DFT results

At the r2SCAN+rVV10//PBE0-D3(BJ) level, the gas-phase reaction Al(CH2CHCH2)I2 → AlI + CH2CHCH2I (remark: not checked against measurements) shows a reaction enthalpy Δ_rH at T = 298 K of 275.2 kJ/mol.

At the LAK level, half-Heusler NiZnSb (crystal structure from r2SCAN) shows a ρ₀ × λ, isotropic constant electron mean free path of 9.89 ×10⁻¹⁶ Ω m².

At the transition-state theory on r2SCAN+rVV10 level, the reaction O-H* + RuCp2 → O-Ru(C5H5)* + CpH (RuCp2 = bis(cyclopentadienyl)ruthenium) on TiN(111) + 1 ML O (next-layer N sites) + 1/3 ML H (on O) (0.93 nm² supercell, gas pressure 10 Pa) (remark: this method missed its lab check on sticking probabilities; the path was followed in a higher electronic state) shows a log10 of the net turnover frequency in s⁻¹ at 150 °C, neglecting competing reactions of -17.5, a log10 of the net turnover frequency in s⁻¹ at 250 °C, neglecting competing reactions of -14.1, a log10 of the net turnover frequency in s⁻¹ at 350 °C, neglecting competing reactions of -11.7 and a log10 of the net turnover frequency in s⁻¹ at 450 °C, neglecting competing reactions of -10.0.

According to r²SCAN, tungsten silicide (WSi₂) [I4/mmm, #139] (C11b, tension ∥ [001], all other σ_ij = 0) has a W-Si bond length (most elongated bond of this type) under a tensile strain of 0% of 2.612 angstrom, a W-Si bond length (most elongated bond of this type) under a tensile strain of 1% of 2.640 angstrom, a W-Si bond length (most elongated bond of this type) under a tensile strain of 2.5% of 2.681 angstrom, a W-Si bond length (most elongated bond of this type) under a tensile strain of 5% of 2.754 angstrom and a W-Si bond length (most elongated bond of this type) under a tensile strain of 7.5% of 2.829 angstrom.

At the HSE06-D3(BJ)//r2SCAN+rVV10 with a CCSD(T) cluster correction level, the etch step (*O)3Si(SH) + HCl(g) → (*O)2SiCl(SH) + *OH (HCl breaking the Si-O back bond) on hydroxylated (101) face of α-cristobalite (SiO₂) bearing 4.9 Q³ silanols per nm² (1.63 nm² supercell) (remark: r2SCAN+rVV10 missed its lab check on barriers) shows an activation energy E_a with respect to the adsorbed reactant state of 1.95 eV, a ΔE‡ measured from the separated reactants of 1.52 eV and a reverse activation energy of 0.47 eV.

At the transition-state theory on r2SCAN+rVV10 level, the reaction Hf(NEtMe)4 → HfC12H32N4(H)* (in which the surface's O-H bond parts, with what it took from the surface in brackets; Hf(NEtMe)4 = tetrakis(ethylmethylamido)hafnium) on amorphous Al2O3 with 7.2 OH per nm² (2.22 nm² cell, gas at 10 Pa) (remark: this method missed its lab check on sticking probabilities; includes a surface proton's move; no saddle was found; one patch of a glass that a learned potential made; the product can fall back, so it assumes a further step that takes 1 s; the slab has a lower form) shows a log10 of the net turnover frequency in s⁻¹ at 150 °C, neglecting competing reactions of 4.1, a log10 of the net turnover frequency in s⁻¹ at 250 °C, neglecting competing reactions of 3.9, a log10 of the net turnover frequency in s⁻¹ at 350 °C, neglecting competing reactions of 0.8 and a log10 of the net turnover frequency in s⁻¹ at 450 °C, neglecting competing reactions of -1.7.

At the ωB97M-V//ωB97X-D3(BJ) level, the gas-phase dissociation Hf(EtCp)(NMe2)⁻ → Hf(EtCp)⁻ + NMe2 (remark: not checked against measurements; a ground state's spin is unsure) shows a reaction energy for dissociation at 0 K of 3.89 eV.

At the r2SCAN+rVV10 level, the etch step CH2F2(g) → CH2F (on 1 N) + F (on 1 Ga) (CH2F2 breaking its C-F bond) on bare GaN(10-10) (0.99 nm² cell) (remark: not checked against measurements) shows an activation energy E_a with respect to the adsorbed reactant state of 1.40 eV, a ΔE‡ measured from the separated reactants of 0.68 eV, a reverse activation energy of 3.39 eV and an overall reaction barrier, taken as the greatest climb from any state to one after it of 1.40 eV.

At the r2SCAN+rVV10//rev-vdW-DF2 level, SiH₃Br(ads) → SiH₃(ads) + Br(ads) on TiSi(210) (Si termination, b < c < a setting) (remark: not checked against measurements) shows a surface reaction energy ΔE, each adsorbate in its own cell of -0.19 eV.

According to rev-vdW-DF2//r2SCAN+rVV10, the reaction Hf* + F* + HCl(g) → HfCl* + HF(g) at a top Hf atom (originally bonded to 6 F) on amorphous HfOF₂ (a-HfOF₂) (surface unit cell of 1.39 nm²) (remark: not checked against measurements; one site of one small amorphous model) has a reaction energy ΔE for taking up the ligand of 0.27 eV.

At the HSE06 on r2SCAN geometries level, an O atom (bonded to 1 In and 2 Zn; to 2 In and 2 Zn without the defect; 3.64 Å from the defect) at interstitial H (charge +1; as a hydroxyl; nearest metals In at 2.6 Å, In at 2.7 Å, Zn at 2.7 Å, Zn at 2.8 Å and Zn at 3.0 Å) in amorphous multicomponent oxide with In, Ga and Zn cations in a mole ratio of 2:1:2 (remark: such values missed their lab check; a learned potential made the glass; the sign means little, as η is near 1) shows a ¹⁷O NMR quadrupolar coupling parameter C_Q of -4.74 MHz.

At the r2SCAN+rVV10//rev-vdW-DF2 level, Ta(NH)I₅* → TaI₅* + NH* on the N-terminated ε-TaN(101̄1) surface (remark: the same calculation in rev-vdW-DF2 missed its lab check; may include the slab's own magnetism; a pose with a barely broken bond is lower; the path may rise further; the barrier may be far too high, as the path may not begin at the reactant's lowest pose; only an estimate, as no saddle converged; a reactant or product has no intact minimum) shows an activation energy from the adsorbed reactant of 0.50 eV.

According to r²SCAN, an O atom (bonded to 2 In and 1 Ga; 3.67 Å from the defect) at interstitial H (charge -1; as a hydroxyl; nearest metals Ga at 2.5 Å, In at 2.6 Å, Ga at 2.6 Å, In at 2.8 Å and Ga at 2.9 Å) in amorphous In-Ga-O with In:Ga = 1:2 (remark: not checked against measurements; a learned potential made the glass; metals trap two of the electrons, and in HSE06 such forms are almost never as stable as charge +1; includes a lasting rearrangement of the glass; without the cell's charged background, about 0.2 eV higher per unit of positive charge; with the core hole its sign may differ) has an initial-state oxygen 1s core-electron binding energy minus its mean value in the film without defects of -1.05 eV and an O 1s binding energy shift without final-state effects, relative to the same atom in the absence of the defect of -0.38 eV.

At the PBE0-D3(BJ) level, the gas-phase reaction Ti(SiMe3)Cl3 → TiCl3 + SiMe3 (remark: not checked against measurements) shows a bond dissociation energy at 298 K (as an enthalpy) of 175.8 kJ/mol and a reaction entropy change at 298 K, 1 bar of 178 J/(mol K).

According to one-shot HSE06 on r2SCAN+rVV10 orbitals and geometries, an unsupported (111) nanosheet comprising 4 cationic layers of orthorhombic Pbcn-Hf₀.₅Zr₀.₅O₂ (Miller indices referred to a 4.9 × 5.7 × 5.2 Å cell, alternating Hf and Zr planes, clean surface) (remark: not checked against measurements) has a parent-crystal ΔE vs. bulk monoclinic (P21/c) of 82.2 meV per cation.

At the optB88-vdW//r2SCAN+rVV10 level, the reaction [C4H10O3P]H* + HfCl4 → [C4H10O3P]HfCl3* + HCl at a full inhibitor layer of butylphosphonic acid (bound by BuPO3H2 → PC4H10O3* + ½ H2; 5.7 per nm²), less one molecule per cell, on bare ruthenium(0001) (1.57 nm² surface unit cell) (remark: not checked against measurements; the reference layer relaxed to a lower form; the top may be a constrained point on the way into the layer) shows a transition-state energy referenced to the reactants at infinite separation of 1.45 eV.

According to LAK on r2SCAN geometries, a Zn atom (neighbours O at 1.94, 1.95, 2.09 and 2.26 Å; nearest metal Zn at 2.78 Å; 2.32 Å from the defect) at an O vacancy (charge +1; the missing O was bonded to 4 Zn; nearest metals Zn at 1.8 Å, Zn at 2.3 Å, Zn at 2.5 Å, Zn at 2.7 Å and Zn at 3.1 Å) in amorphous Ga-Zn-O with Ga:Zn = 1:5 (remark: not checked against measurements; a learned potential made the glass; it may ionize in a larger cell; the isotropic part lacks core polarization; this form is never the stable one in HSE06) has an isotropic ⁶⁷Zn hyperfine coupling constant of 5.5 MHz, a smallest-magnitude principal value of the ⁶⁷Zn hyperfine tensor of 3.2 MHz, an intermediate-magnitude ⁶⁷Zn A-tensor principal component of 4.5 MHz and a largest-magnitude ⁶⁷Zn A-tensor principal component of 8.8 MHz.

According to PBE0-D3(BJ)//ωB97X-D3(BJ), the gas-phase dissociative electron attachment e⁻ + SnMe3(OSiMe3) → SnMe3⁻ + OSiMe3 (remark: not checked against measurements) has a 0 K thermochemical threshold energy of 2.70 eV.

At the r2SCAN+rVV10 with PBEsol's Born charges and ε∞ level, (Al, Nb) co-doped CaTiO₃ perovskite (1 Al and 1 Nb on Ti sites per 8 f.u.) (lowest arrangement found, stress-free, space group P-1, pseudocubic axes a ≤ b ≤ c, single domain at 0 K and fixed strain) (remark: this method missed its lab check; r2SCAN+rVV10 overestimates undoped CaTiO3's permittivity) shows a secant permittivity along c between ±1 MV/cm of 136, an induced polarization ΔP_c (E ∥ c, 1 MV/cm) of 11.96 μC/cm² and an energy storage density at 1 MV/cm along c of 4.84 J/cm³.

According to HSE06 (relaxed in HSE06), self-trapped holes (a peroxide at charge +2) in amorphous In-Ga-Zn oxide (In:Ga:Zn = 2:1:1) (on atoms within a few Å of an O site at the top of the valence band, originally bonded to Ga at 1.84 Å, Zn at 1.87 Å, Zn at 1.89 Å, Fermi level at the conduction band minimum, against the perfect film) (remark: a learned potential made the glass; not checked against measurements, and a related check on crystals missed; one site in one model) has an E^f (q = +2) of 2.62 eV and an E^f (q = +1) of 1.49 eV.

According to r²SCAN, an O atom (neighbours Ga at 1.85 Å (which has 4 O), Zn at 1.94 Å (4 O), In at 2.21 Å (6 O); H at 2.11 Å; 2.11 Å from the defect) at interstitial H (charge 0; as H on metal; nearest metals Zn at 1.8 Å, Ga at 2.2 Å, In at 3.2 Å, In at 3.3 Å and Ga at 3.3 Å) in amorphous multicomponent oxide with In, Ga and Zn cations in a mole ratio of 1:2:1 (remark: a learned potential made the glass; the structure isn't a minimum in HSE06; this form is never the stable one in HSE06) has a one-third of the trace of the ¹⁷O hyperfine tensor of -78.0 MHz, a smallest-magnitude principal value of the ¹⁷O hyperfine tensor of -44.0 MHz, a principal ¹⁷O hyperfine coupling constant of intermediate magnitude of -44.0 MHz and a largest-magnitude ¹⁷O A-tensor principal component of -147 MHz.

According to HSE06 (partly with r2SCAN force constants) + T-matrix and Boltzmann transport, As on N's site in wurtzite AlN [P63mc] (charge +2, 2 unpaired electrons, no free-carrier scattering, 1e20 defects/cm³, 300 K, relaxation-time approximation) (remark: the same calculation in r2SCAN missed its lab check on dopants that give free carriers; the defect's scattering is probably a little low; leaves out scattering by the defect's spin or reorientation; rough, as its electronic state depends on the k-points) has a frequency up to which the spectral thermal conductivity integrates to 50% of κ_lat of 6.3 THz and a MFP below which phonons contribute 50% of the lattice thermal conductivity of 38 nm.

According to RPBE//r2SCAN+rVV10, the reaction N(surface) + 3/2 Cl2(g) → 3 Cl(surface) + 1/2 N2(g) on reconstructed clean β-Si₃N₄(0001) surface after replacement of 2.7 N atoms per nm² with 3 Cl each (surface unit cell of 1.50 nm²) (remark: not checked against measurements; a rebuilt layer, which a real surface needn't reach; its edge-sharing tetrahedra may be unusually reactive) has an avg. reaction energy, zero to current coverage of -5.99 eV.

At the HSE06 on r2SCAN geometries level, an O atom (bonded to 1 In, 1 Ga and 2 Zn; 2.50 Å from the defect) at an O vacancy holding one H (charge +1; as H on metal; the missing O was bonded to 3 In and 1 Zn; nearest metals Zn at 2.1 Å, In at 2.1 Å, In at 2.6 Å, In at 2.8 Å and Ga at 3.0 Å) in amorphous InGaZnO4 (remark: such values missed their lab check; a learned potential made the glass; the structure isn't a minimum in HSE06; the sign means little, as η is near 1) shows a ¹⁷O NMR quadrupolar coupling parameter C_Q of 2.89 MHz.